We ran DFT-r2SCAN on Rh3Ir3Pt [R-3] and found that its L* value is 91, its CIE 1976 a* coordinate is -1, its color parameter b* is 2 and its CIELAB chroma C* is 2.
When Hf2 Pd2 Zn3 [C2/m] is calculated with DFT-r2SCAN, the L* value is 78, the CIE 1976 a* coordinate is 3, the color parameter b* is 5 and the CIELAB chroma C* is 6.
When La4 Sb5 Y1 [I4/m] is calculated with r2SCAN+rVV10, the L* value is 67, the CIE 1976 a* coordinate is -1, the color parameter b* is -1 and the CIELAB chroma C* is 1.
We ran DFT-r2SCAN on Ga3 Ta1 [Imm2] and found that its L* value is 78, its CIE 1976 a* coordinate is 1, its color parameter b* is -3 and its CIELAB chroma C* is 3.
We ran DFT-r2SCAN on YZr3N4 [Cmmm] and found that its L* value is 95, its CIE 1976 a* coordinate is -16, its color parameter b* is 52 and its CIELAB chroma C* is 55.
When YNi4Zn [Cmmm] is calculated with DFT-r2SCAN, the L* value is 83, the CIE 1976 a* coordinate is -2, the color parameter b* is 5 and the CIELAB chroma C* is 5.
We ran DFT-r2SCAN on Fe1 Mg1 P2 Ru1 [I-4m2] and found that its L* value is 71, its CIE 1976 a* coordinate is 2, its color parameter b* is 4 and its CIELAB chroma C* is 5.
We ran DFT-r2SCAN on Ca3PdCu8 [R3m] and found that its L* value is 80, its CIE 1976 a* coordinate is 0.00, its color parameter b* is 2 and its CIELAB chroma C* is 2.
We ran DFT-r2SCAN on Ag2 Au9 Ge1 [P4/mmm] and found that its L* value is 86, its CIE 1976 a* coordinate is 2, its color parameter b* is 14 and its CIELAB chroma C* is 14.
When Ca1 In1 [Pm-3m] is calculated with DFT-r2SCAN, the L* value is 81, the CIE 1976 a* coordinate is 10, the color parameter b* is 2 and the CIELAB chroma C* is 11.
We ran DFT-r2SCAN on Cu3 Sr5 [I4/mcm] and found that its L* value is 83, its CIE 1976 a* coordinate is -1, its color parameter b* is 9 and its CIELAB chroma C* is 9.
When La2Ni4RhSb3 [P-4m2] is calculated with DFT-r2SCAN, the L* value is 73, the CIE 1976 a* coordinate is -1, the color parameter b* is 1 and the CIELAB chroma C* is 2.